S-doped Σ3 (112)[1-10] symmetric tilt grain boundary of fcc Ir, substituting for Ir, 1.38 solute atoms per nm² by r²SCAN -> shortest S–Ir interatomic distance 2.31 Å, Bader charge of the S solute -0.20 e, change in grain boundary normal expansion with respect to the clean boundary 0.03 Å